Relaxed structures from a DFT study of Ge at the coincidence interface of Rh(111) with N-terminated TiN(111)

They can include metastable forms and reference structures, such as a clean host or a free molecule. Learned potentials proposed many of the starting structures, and made any amorphous part.

A slab (GeN52Rh95Ti39), relaxed in r2SCAN with the first 42 atoms held:
187
Lattice="10.7495 0 0 -5.3747 9.3093 0 0 0 32.72" pbc="T T F"
Ti 4.55 0.288 12.48
Ti 7.422 0.958 12.477
Ti -0.469 1.658 12.48
Ti 2.421 2.4 12.529
Ti 5.373 3.112 12.477
Ti 8.263 3.81 12.477
Ti 0.378 4.551 12.488
Ti 3.299 5.223 12.488
Ti 6.228 5.936 12.48
Ti -1.627 6.724 12.529
Ti 1.257 7.416 12.488
Ti 4.141 8.067 12.529
Ti -3.73 8.833 12.622
N 0.759 2.892 13.415
N 3.698 3.566 13.418
N -1.256 5.034 13.418
N 1.645 5.73 13.367
N 4.545 6.382 13.415
N -0.37 7.916 13.415
N 2.493 8.59 13.418
N 2.907 0.768 13.537
N 5.789 1.435 13.547
N 8.667 2.158 13.547
N 6.601 4.289 13.547
N -3.284 7.118 13.537
N 5.31 9.304 13.537
Rh 4.339 1.011 15.246
Rh 9.76 1.114 15.246
Rh 6.96 5.757 15.246
Rh 1.761 1.071 15.317
Rh 6.95 1.084 15.296
Rh 8.39 3.339 15.296
Rh 0.394 3.373 15.324
Rh 3.078 3.438 15.32
Rh 5.717 3.459 15.296
Rh -1.057 5.635 15.32
Rh 1.645 5.73 15.347
Rh 4.311 5.826 15.324
Rh -2.448 7.959 15.317
Rh 0.228 7.992 15.324
Rh 2.913 8.118 15.32
Rh 5.621 8.16 15.317
N 10.744 -0.001 6.517
N 2.882 0.715 6.517
N 5.777 1.432 6.506
N 8.675 2.148 6.506
N 0.817 2.861 6.507
N 3.711 3.579 6.506
N 6.607 4.301 6.506
N -1.251 5.017 6.506
N 1.645 5.73 6.5
N 4.543 6.448 6.507
N -3.317 7.166 6.517
N -0.426 7.881 6.507
N 2.475 8.595 6.506
Ti 9.091 0.479 7.276
Ti 1.231 1.195 7.285
Ti 4.124 1.907 7.276
Ti 7.019 2.627 7.264
Ti -0.836 3.346 7.268
Ti 2.056 4.058 7.265
Ti 4.949 4.774 7.268
Ti -2.906 5.494 7.276
Ti -0.009 6.209 7.265
Ti 2.886 6.923 7.265
Ti 5.779 7.639 7.285
Ti -2.076 8.356 7.285
Ti 0.82 9.07 7.268
N 4.533 0.24 8.817
N 7.434 0.955 8.804
N -0.419 1.667 8.817
N 2.467 2.384 8.816
N 5.364 3.104 8.804
N 8.261 3.822 8.804
N 0.406 4.534 8.805
N 3.3 5.255 8.805
N 6.195 5.974 8.817
N -1.664 6.691 8.816
N 1.229 7.401 8.805
N 4.132 8.115 8.816
N -3.73 8.833 8.833
Ti 5.792 1.431 9.93
Ti 8.669 2.162 9.93
Ti 0.806 2.869 9.93
Ti 3.71 3.557 9.933
Ti 6.598 4.288 9.93
Ti -1.27 5.028 9.933
Ti 1.644 5.73 9.909
Ti 4.541 6.435 9.93
Ti -0.413 7.887 9.93
Ti 2.494 8.605 9.934
Ti 10.748 0 9.969
Ti 2.88 0.711 9.969
Ti -3.319 7.17 9.968
N -0.843 3.338 11.145
N 2.057 4.056 11.124
N 4.96 4.772 11.145
N -0.011 6.211 11.125
N 2.889 6.924 11.124
N 0.817 9.08 11.145
N 9.083 0.484 11.16
N 1.233 1.186 11.185
N 4.132 1.912 11.16
N 7.019 2.627 11.159
N -2.906 5.485 11.16
N 5.786 7.645 11.185
N -2.084 8.358 11.185
Rh 0.308 0.337 17.486
Rh 3.021 0.281 17.486
Rh 5.677 0.29 17.488
Rh 8.351 0.326 17.487
Rh -1.029 2.634 17.488
Rh 1.684 2.634 17.503
Rh 4.363 2.63 17.487
Rh 7.022 2.629 17.524
Rh -2.397 4.93 17.487
Rh 0.309 4.949 17.508
Rh 2.994 4.965 17.507
Rh 5.669 4.964 17.487
Rh -1.054 7.249 17.503
Rh -3.759 7.268 17.486
Rh 1.639 7.282 17.507
Rh 4.312 7.314 17.503
Rh 0.309 1.849 19.677
Rh 2.991 1.85 19.687
Rh 5.678 1.853 19.685
Rh 8.369 1.853 19.685
Rh -1.039 4.182 19.682
Rh 1.649 4.178 19.693
Rh 4.335 4.182 19.682
Rh 7.022 4.184 19.685
Rh -2.385 6.513 19.687
Rh 0.301 6.511 19.693
Rh 2.995 6.512 19.693
Rh 5.682 6.515 19.677
Rh -3.726 8.836 19.688
Rh -1.045 8.835 19.677
Rh 1.649 8.836 19.682
Rh 4.341 8.837 19.688
Rh 1.65 1.08 21.896
Rh 4.352 1.084 21.868
Rh 7.028 1.081 21.896
Rh 9.702 1.09 21.869
Rh 0.304 3.408 21.887
Rh 2.996 3.403 21.89
Rh 5.681 3.405 21.895
Rh 8.367 3.409 21.896
Rh -1.04 5.735 21.89
Rh 1.651 5.734 21.891
Rh 4.339 5.732 21.887
Rh 7.023 5.72 21.869
Rh -2.381 8.062 21.895
Rh 0.31 8.064 21.887
Rh 2.997 8.066 21.891
Rh 5.681 8.062 21.896
Rh 0.316 0.302 24.077
Rh 2.989 0.3 24.076
Rh 5.676 0.306 24.065
Rh 8.379 0.309 24.067
Rh -1.035 2.628 24.066
Rh 1.649 2.632 24.068
Rh 4.337 2.621 24.065
Rh 7.026 2.632 24.084
Rh -2.388 4.967 24.066
Rh 0.303 4.961 24.072
Rh 2.998 4.955 24.072
Rh 5.686 4.963 24.064
Rh -3.724 7.295 24.077
Rh -1.036 7.289 24.068
Rh 1.653 7.291 24.073
Rh 4.339 7.286 24.068
Rh 0.311 1.871 26.235
Rh 2.998 1.871 26.235
Rh 5.676 1.852 26.224
Rh 8.381 1.853 26.224
Rh -1.034 4.184 26.226
Rh 1.653 4.182 26.223
Rh 4.342 4.185 26.226
Rh 7.029 4.195 26.224
Rh -2.367 6.506 26.235
Rh 0.308 6.512 26.223
Rh 3.001 6.514 26.223
Rh 5.673 6.505 26.235
Ge -3.721 8.84 26.238
Rh -1.021 8.834 26.235
Rh 1.654 8.84 26.226
Rh 4.332 8.832 26.235

A slab (GeN52Rh96Ti39), relaxed in r2SCAN with the first 42 atoms held:
188
Lattice="10.7495 0 0 -5.3747 9.3093 0 0 0 32.72" pbc="T T F"
Ti 4.55 0.288 12.48
Ti 7.422 0.958 12.477
Ti -0.469 1.658 12.48
Ti 2.421 2.4 12.529
Ti 5.373 3.112 12.477
Ti 8.263 3.81 12.477
Ti 0.378 4.551 12.488
Ti 3.299 5.223 12.488
Ti 6.228 5.936 12.48
Ti -1.627 6.724 12.529
Ti 1.257 7.416 12.488
Ti 4.141 8.067 12.529
Ti -3.73 8.833 12.622
N 0.759 2.892 13.415
N 3.698 3.566 13.418
N -1.256 5.034 13.418
N 1.645 5.73 13.367
N 4.545 6.382 13.415
N -0.37 7.916 13.415
N 2.493 8.59 13.418
N 2.907 0.768 13.537
N 5.789 1.435 13.547
N 8.667 2.158 13.547
N 6.601 4.289 13.547
N -3.284 7.118 13.537
N 5.31 9.304 13.537
Rh 4.339 1.011 15.246
Rh 9.76 1.114 15.246
Rh 6.96 5.757 15.246
Rh 1.761 1.071 15.317
Rh 6.95 1.084 15.296
Rh 8.39 3.339 15.296
Rh 0.394 3.373 15.324
Rh 3.078 3.438 15.32
Rh 5.717 3.459 15.296
Rh -1.057 5.635 15.32
Rh 1.645 5.73 15.347
Rh 4.311 5.826 15.324
Rh -2.448 7.959 15.317
Rh 0.228 7.992 15.324
Rh 2.913 8.118 15.32
Rh 5.621 8.16 15.317
Ge 7.02 2.627 5.13
N 5.87 1.522 6.448
N 8.552 2.184 6.448
N 6.638 4.175 6.448
N 10.729 0.006 6.504
N 2.896 0.725 6.504
N 0.798 2.866 6.495
N 3.721 3.575 6.49
N -1.259 5.01 6.49
N 1.645 5.73 6.496
N 4.548 6.428 6.495
N -3.315 7.149 6.504
N -0.411 7.895 6.495
N 2.474 8.605 6.49
Ti 9.083 0.482 7.268
Ti 1.231 1.197 7.284
Ti 4.131 1.912 7.268
Ti -0.847 3.351 7.263
Ti 2.049 4.057 7.274
Ti 4.952 4.761 7.263
Ti -2.904 5.486 7.268
Ti -0.005 6.217 7.274
Ti 2.892 6.916 7.274
Ti 5.777 7.638 7.284
Ti -2.073 8.355 7.284
Ti 0.831 9.078 7.263
Ti 7.02 2.627 7.692
N 4.546 0.253 8.785
N 7.435 0.947 8.802
N -0.437 1.671 8.785
N 2.467 2.383 8.784
N 5.357 3.107 8.802
N 8.266 3.827 8.802
N 0.408 4.528 8.774
N 3.304 5.259 8.774
N 6.201 5.956 8.785
N -1.665 6.692 8.784
N 1.223 7.402 8.774
N 4.133 8.115 8.784
N -3.73 8.833 8.803
Ti 0.824 2.871 9.923
Ti 3.74 3.554 9.941
Ti -1.287 5.003 9.941
Ti 1.644 5.73 9.911
Ti 4.531 6.449 9.922
Ti -0.421 7.87 9.922
Ti 2.481 8.632 9.941
Ti 2.877 0.711 9.963
Ti 5.764 1.412 9.99
Ti 8.699 2.147 9.99
Ti 6.595 4.322 9.989
Ti -3.318 7.173 9.963
Ti -5.374 9.307 9.963
N 2.042 4.059 11.118
N -0.001 6.221 11.118
N 2.893 6.91 11.118
N 9.088 0.471 11.171
N 1.235 1.187 11.177
N 4.118 1.913 11.171
N 7.019 2.627 11.179
N -0.831 3.344 11.154
N 4.95 4.78 11.154
N -2.897 5.497 11.171
N 5.784 7.647 11.177
N -2.085 8.356 11.177
N 0.815 9.067 11.154
Rh 0.305 0.335 17.485
Rh 3.02 0.281 17.485
Rh 5.676 0.287 17.488
Rh 8.35 0.324 17.488
Rh -1.028 2.633 17.488
Rh 1.683 2.633 17.504
Rh 4.361 2.63 17.488
Rh 7.021 2.627 17.511
Rh -2.397 4.93 17.488
Rh 0.309 4.948 17.508
Rh 2.993 4.964 17.508
Rh 5.666 4.963 17.488
Rh -1.055 7.248 17.503
Rh -3.76 7.266 17.485
Rh 1.637 7.281 17.508
Rh 4.312 7.312 17.504
Rh 0.304 1.847 19.678
Rh 2.992 1.848 19.688
Rh 5.677 1.851 19.679
Rh 8.366 1.852 19.68
Rh -1.043 4.179 19.684
Rh 1.648 4.175 19.695
Rh 4.336 4.178 19.684
Rh 7.021 4.18 19.679
Rh -2.389 6.508 19.688
Rh 0.299 6.509 19.695
Rh 2.994 6.51 19.695
Rh 5.682 6.51 19.678
Rh -3.728 8.834 19.681
Rh -1.046 8.835 19.678
Rh 1.647 8.837 19.684
Rh 4.337 8.837 19.689
Rh 1.649 1.078 21.891
Rh 4.339 1.074 21.889
Rh 7.025 1.078 21.892
Rh 9.711 1.08 21.889
Rh 0.303 3.407 21.888
Rh 2.993 3.403 21.891
Rh 5.68 3.402 21.892
Rh 8.365 3.405 21.892
Rh -1.04 5.731 21.89
Rh 1.649 5.731 21.891
Rh 4.334 5.728 21.888
Rh 7.02 5.731 21.889
Rh -2.382 8.058 21.891
Rh 0.309 8.059 21.888
Rh 2.993 8.061 21.891
Rh 5.678 8.059 21.891
Rh 0.305 0.303 24.069
Rh 2.992 0.3 24.069
Rh 5.68 0.3 24.069
Rh 8.369 0.302 24.07
Rh -1.04 2.63 24.069
Rh 1.646 2.628 24.068
Rh 4.334 2.625 24.07
Rh 7.022 2.629 24.071
Rh -2.386 4.958 24.07
Rh 0.302 4.958 24.073
Rh 2.991 4.954 24.073
Rh 5.677 4.956 24.069
Rh -3.729 7.284 24.069
Rh -1.04 7.285 24.068
Rh 1.649 7.284 24.073
Rh 4.336 7.283 24.068
Rh 0.307 1.853 26.222
Rh 2.996 1.853 26.222
Rh 5.683 1.854 26.224
Rh 8.368 1.854 26.224
Rh -1.037 4.18 26.224
Rh 1.651 4.179 26.222
Rh 4.339 4.18 26.224
Rh 7.026 4.18 26.224
Rh -2.381 6.507 26.222
Rh 0.307 6.508 26.223
Rh 2.996 6.508 26.223
Rh 5.682 6.507 26.222
Rh -3.724 8.835 26.222
Rh -1.036 8.836 26.222
Rh 1.651 8.836 26.224
Rh 4.338 8.837 26.223

A slab (GeN52Rh95Ti39), relaxed in r2SCAN with the first 42 atoms held:
187
Lattice="10.7495 0 0 -5.3747 9.3093 0 0 0 32.72" pbc="T T F"
Ti 4.55 0.288 12.48
Ti 7.422 0.958 12.477
Ti -0.469 1.658 12.48
Ti 2.421 2.4 12.529
Ti 5.373 3.112 12.477
Ti 8.263 3.81 12.477
Ti 0.378 4.551 12.488
Ti 3.299 5.223 12.488
Ti 6.228 5.936 12.48
Ti -1.627 6.724 12.529
Ti 1.257 7.416 12.488
Ti 4.141 8.067 12.529
Ti -3.73 8.833 12.622
N 0.759 2.892 13.415
N 3.698 3.566 13.418
N -1.256 5.034 13.418
N 1.645 5.73 13.367
N 4.545 6.382 13.415
N -0.37 7.916 13.415
N 2.493 8.59 13.418
N 2.907 0.768 13.537
N 5.789 1.435 13.547
N 8.667 2.158 13.547
N 6.601 4.289 13.547
N -3.284 7.118 13.537
N 5.31 9.304 13.537
Rh 4.339 1.011 15.246
Rh 9.76 1.114 15.246
Rh 6.96 5.757 15.246
Rh 1.761 1.071 15.317
Rh 6.95 1.084 15.296
Rh 8.39 3.339 15.296
Rh 0.394 3.373 15.324
Rh 3.078 3.438 15.32
Rh 5.717 3.459 15.296
Rh -1.057 5.635 15.32
Rh 1.645 5.73 15.347
Rh 4.311 5.826 15.324
Rh -2.448 7.959 15.317
Rh 0.228 7.992 15.324
Rh 2.913 8.118 15.32
Rh 5.621 8.16 15.317
N 10.744 -0.001 6.518
N 2.882 0.715 6.518
N 5.777 1.432 6.506
N 8.676 2.148 6.506
N 0.817 2.861 6.508
N 3.711 3.579 6.507
N 6.607 4.301 6.506
N -1.251 5.017 6.507
N 1.645 5.73 6.501
N 4.543 6.448 6.508
N -3.317 7.166 6.518
N -0.426 7.881 6.508
N 2.475 8.595 6.507
Ti 9.091 0.48 7.276
Ti 1.231 1.195 7.286
Ti 4.124 1.907 7.276
Ti 7.02 2.627 7.264
Ti -0.836 3.346 7.268
Ti 2.057 4.058 7.265
Ti 4.949 4.774 7.268
Ti -2.906 5.494 7.276
Ti -0.009 6.209 7.265
Ti 2.887 6.923 7.265
Ti 5.779 7.639 7.286
Ti -2.076 8.356 7.286
Ti 0.82 9.07 7.268
N 4.533 0.24 8.817
N 7.434 0.955 8.805
N -0.419 1.667 8.817
N 2.467 2.384 8.817
N 5.364 3.104 8.805
N 8.261 3.822 8.805
N 0.406 4.534 8.805
N 3.3 5.255 8.805
N 6.195 5.974 8.817
N -1.664 6.691 8.817
N 1.229 7.401 8.805
N 4.132 8.115 8.817
N -3.73 8.833 8.833
Ti 5.792 1.432 9.93
Ti 8.669 2.161 9.931
Ti 0.806 2.869 9.93
Ti 3.71 3.557 9.933
Ti 6.598 4.288 9.93
Ti -1.271 5.028 9.933
Ti 1.644 5.73 9.909
Ti 4.542 6.435 9.93
Ti -0.414 7.887 9.93
Ti 2.494 8.606 9.934
Ti 10.748 0 9.969
Ti 2.88 0.711 9.969
Ti -3.319 7.17 9.969
N -0.843 3.339 11.146
N 2.057 4.056 11.125
N 4.96 4.772 11.145
N -0.011 6.211 11.125
N 2.889 6.924 11.124
N 0.817 9.08 11.146
N 9.082 0.483 11.16
N 1.233 1.187 11.186
N 4.132 1.912 11.16
N 7.019 2.627 11.16
N -2.905 5.486 11.16
N 5.786 7.645 11.185
N -2.084 8.358 11.186
Rh 0.309 0.339 17.485
Rh 3.024 0.283 17.485
Rh 5.679 0.291 17.486
Rh 8.354 0.328 17.486
Rh -1.026 2.635 17.485
Rh 1.686 2.634 17.504
Rh 4.365 2.632 17.486
Rh 7.024 2.63 17.518
Rh -2.395 4.933 17.486
Rh 0.309 4.95 17.511
Rh 2.998 4.965 17.51
Rh 5.671 4.966 17.485
Rh -3.758 7.269 17.485
Rh -1.054 7.252 17.503
Rh 1.641 7.286 17.51
Rh 4.316 7.316 17.504
Rh 0.309 1.852 19.677
Rh 2.998 1.853 19.688
Rh 5.685 1.858 19.684
Rh 8.369 1.858 19.684
Rh -1.037 4.184 19.678
Rh 1.653 4.181 19.692
Rh 4.341 4.184 19.678
Rh 7.026 4.182 19.684
Rh -2.384 6.511 19.687
Rh 0.304 6.513 19.692
Rh 2.998 6.515 19.692
Rh 5.686 6.515 19.678
Rh -3.723 8.839 19.68
Rh -1.04 8.841 19.678
Rh 1.652 8.841 19.678
Rh 4.341 8.843 19.688
Rh 1.656 1.086 21.893
Rh 4.348 1.082 21.887
Rh 7.032 1.082 21.901
Rh 9.715 1.089 21.887
Rh 0.311 3.415 21.885
Rh 2.999 3.411 21.888
Rh 5.685 3.41 21.903
Rh 8.372 3.412 21.902
Rh -1.032 5.738 21.888
Rh 1.656 5.738 21.889
Rh 4.339 5.736 21.885
Rh 7.026 5.734 21.887
Rh -2.374 8.064 21.893
Rh 0.316 8.063 21.884
Rh 2.999 8.066 21.889
Rh 5.684 8.065 21.893
Rh 0.312 0.31 24.073
Rh 2.998 0.306 24.072
Rh 5.683 0.301 24.067
Rh 8.378 0.307 24.071
Rh -1.028 2.638 24.069
Rh 1.654 2.636 24.066
Rh 4.336 2.631 24.068
Ge 7.03 2.636 24.095
Rh -2.376 4.971 24.069
Rh 0.312 4.966 24.068
Rh 2.997 4.962 24.067
Rh 5.683 4.968 24.068
Rh -3.722 7.292 24.072
Rh -1.033 7.292 24.066
Rh 1.657 7.289 24.068
Rh 4.343 7.291 24.067
Rh 0.316 1.863 26.223
Rh 3.004 1.862 26.224
Rh 5.7 1.866 26.197
Rh 8.368 1.866 26.2
Rh -1.029 4.189 26.222
Rh 1.659 4.186 26.216
Rh 4.347 4.187 26.223
Rh 7.033 4.177 26.198
Rh -2.373 6.513 26.223
Rh 0.313 6.516 26.216
Rh 3.003 6.515 26.216
Rh 5.687 6.514 26.224
Rh -3.717 8.843 26.222
Rh -1.027 8.842 26.223
Rh 1.658 8.842 26.223
Rh 4.344 8.842 26.224
